Simulation summary

Formula, Space group, Case, Functional, Remark, Result
wurtzite GaN, P63mc, "Ga-site Ba, charge state -1, free-carrier scattering neglected, defect concentration 1 × 10²⁰ cm⁻³, directionally averaged", PBEsol (partly with r2SCAN force constants) + T-matrix and Boltzmann transport, "the same calculation in r2SCAN missed its lab check on dopants that give free carriers; the defect's scattering is probably a little low; from a small supercell, whose images affect the defect strongly", lattice thermal conductivity at 200 K 103 W/(m K); lattice thermal conductivity at 400 K 64.2 W/(m K); lattice thermal conductivity at 600 K 48.5 W/(m K)
diamond cubic Si, Fd-3m, "interstitial W atom, neutral charge state, defect density 1×10²⁰ cm⁻³", PBEsol (partly with r2SCAN force constants) + T-matrix and Boltzmann transport, "the same calculation in r2SCAN missed its lab check; from a small supercell, whose images affect the defect strongly", "lattice thermal conductivity at 300 K (with only the defect's force-constant change, as if it had no mass) 85.1 W/(m K)"
AlNi, Pm-3m, under isotropic tensile stress, r²SCAN, past the first instability in r2SCAN, "shortest Ni-Ni distance (among the unstrained crystal's neighbours, at the highest stress) 3.32 Å; longest Ni-Ni distance (among the unstrained crystal's neighbours, at the highest stress) 3.32 Å; shortest Al-Al distance (among the unstrained crystal's neighbours, at the highest stress) 3.32 Å; longest Al-Al distance (among the unstrained crystal's neighbours, at the highest stress) 3.32 Å; shortest Ni-Al distance (among the unstrained crystal's neighbours, at the highest stress) 2.87 Å; longest Ni-Al distance (among the unstrained crystal's neighbours, at the highest stress) 2.87 Å"
β-Si3N4, P63/m, "B on Si's site next to interstitial H, charge 0", r²SCAN, -, Bader charge of N (one atom 3.8 Å from the defect's centre) -2.32 e; Bader charge of N (one atom 4.2 Å from the defect's centre) -2.32 e
WCl5 adsorbed on a free monolayer of MoS2, -, "coverage 0.72 per nm², intact", RPBE-D3//r2SCAN+rVV10, not checked against measurements, adsorption energy (negative if bound) -0.55 eV
interstitial N2 molecule in a-InGaZnO of composition In:Ga:Zn = 2:1:2, -, "at a site next to a void, relaxing in charge state 0 to molecular N2 with one N not bonded to any metal and the other bonded to Zn at 2.34 Å, Fermi level at the CBM, relative to N2 gas", HSE, a learned potential made the glass; not checked against measurements; without dispersion; one site in one model, formation energy (charge 0) 1.72 eV
"single Si adatom on θ-TaN(0001), with a full layer of NH in the places of the next N", -, -, transition-state theory on RPBE, "the same calculation in r2SCAN+rVV10 missed its lab check on barriers; an idealized termination; the prefactor is assumed, and may be tenfold off", rate per path of hopping in the easiest direction (25 °C) 53 s⁻¹; rate per path of hopping in the easiest direction (100 °C) 11000 s⁻¹; rate per path of hopping in the easiest direction (250 °C) 5.3e+06 s⁻¹; rate per path of hopping in the easiest direction (400 °C) 1.8e+08 s⁻¹
m-HfO2, -, "defect pair of O-site F and O-site N, charge -1, spin 1/2, on the O site with 4 Hf at a mean 2.20 Å and the O site with 3 Hf at a mean 2.08 Å, about C1 symmetry, nucleus: O with 4 Hf at 2.12 to 2.29 Å, 2.13 Å from the atom with the most spin", HSE, -, principal ¹⁷O hyperfine value (smallest in size) 2.49 MHz; principal ¹⁷O hyperfine value (middle in size) 3.83 MHz; principal ¹⁷O hyperfine value (largest in size) -17.8 MHz; core-polarization part of the isotropic ¹⁷O hyperfine coupling 4.04 MHz
TiN(100) (clean surface), -, "MoO2Cl2 adsorbed on a full inhibitor layer of 1,3-dimethylimidazol-2-ylidene (bound by IMe → C5H7N2* + ½ H2; 3.4 per nm²), 1.78 nm² surface unit cell", transition-state theory on optB88-vdW//r2SCAN+rVV10, not checked against measurements; its electronic state is in doubt; with estimated vibrations, Arrhenius activation energy of molecular desorption (400 °C) 3.15 eV; log10 of the rate constant of molecular desorption in s⁻¹ (250 °C) -11.3; log10 of the rate constant of molecular desorption in s⁻¹ (400 °C) -4.5; log10 of the rate constant of molecular desorption in s⁻¹ (550 °C) -0.2
4H-CSi, -, "defect pair of Si-site Mg and a C vacancy defect, 4H polytype, charge +1, spin 1/2, on the hexagonal site of Si and the quasi-cubic site of C, about C1 symmetry, nucleus: C with 4 Si at 1.88 to 1.89 Å, 2.91 Å from the atom with the most spin, the 3rd highest in isotropic coupling's size of 3 such", r2SCAN on HSE06 geometries, -, net spin on the atom (in its Voronoi cell) 0.055 electrons
Ge-I, -, "substitutional Pd atom, neutral charge state, defect density 1×10²⁰ cm⁻³", r2SCAN + T-matrix and Boltzmann transport, "this method missed its lab check; the change in the bonds probably reaches beyond the atoms calculated; rough, as its electronic state depends on the k-points; rough, as an atom is too loosely held to be harmonic; rough, as its distortion may be an artifact of one k-point", lattice thermal conductivity at 300 K (with only the defect's mass change) 56.0 W/(m K); lattice thermal conductivity at 300 K (with only the defect's force-constant change) 19.1 W/(m K)
SiTi, Pnma, "interstitial H diffusion, parallel to [010] (direction of maximum diffusivity), quantum tunneling not included", r2SCAN + harmonic transition-state theory, not checked against measurements, log10 of the diffusivity in m²/s (100 °C) -15.2; log10 of the diffusivity in m²/s (400 °C) -11.1; log10 of the diffusivity in m²/s (800 °C) -9.2; activation energy of diffusion (Arrhenius slope at 400 °C) 0.69 eV; log10 of the diffusion prefactor D0 in m²/s (400 °C) -5.9
free-standing (001) slab of antipolar orthorhombic (Pbca) Hf0.5Zr0.5O2 with 6 cation layers, -, "Miller indices referred to a 10.0 × 5.2 × 5.1 Å cell, alternating Hf and Zr planes, under -1.5% biaxial strain, clean surfaces", one-shot HSE06 on r2SCAN+rVV10 orbitals and geometries, not checked against measurements; the k-mesh can miss a band edge, "electron affinity (from the bulk band edge, mean of both faces) 2.60 eV"
amorphous indium gallium zinc oxide (In:Ga:Zn = 2:1:3 in atomic ratio) with interstitial oxygen, -, "at a site where it rests at charge 0 as a peroxide ion, with O bonded to In at 2.16 Å, In at 2.25 Å, In at 2.29 Å, and O bonded to Zn at 2.07 Å, Zn at 2.10 Å, Fermi level at the conduction band minimum, against ½O2", r²SCAN, "a learned potential made the glass; not checked against measurements, and a related check on crystals missed; one site in one model; includes a lasting rearrangement of the glass", formation energy (charge -2) -0.47 eV
B3V2, Cmcm, -, RPBE + Boltzmann transport, the same calculation in r2SCAN missed its lab check, phonon-limited resistivity at 673 K (along a) 38.8 μΩ cm; phonon-limited resistivity at 673 K (along b) 47.5 μΩ cm; phonon-limited resistivity at 673 K (along c) 30.5 μΩ cm; phonon-limited resistivity at 673 K (averaged over directions) 37.7 μΩ cm
ZnO (P63mc) at a doping level of 2.6×10²¹ cm⁻³ (6.25% substitution of Zn by B), -, "periodic neutral impurities, r2SCAN lattice of the undoped host, spin-orbit coupling neglected", r²SCAN, not checked against measurements, shift on doping of the lowest level into which the valence band edge splits -0.611 eV; spectral weight of the lowest level into which the valence band edge splits 8 %; shift on doping of the second-lowest level into which the valence band edge splits -0.064 eV; spectral weight of the second-lowest level into which the valence band edge splits 70 %